Computed values

O3Pm2 (space group C2/m) / TASK (remark: 4f levels left out) / excess of the minimum direct energy gap over Eg (DFT, TASK functional) 0.12 eV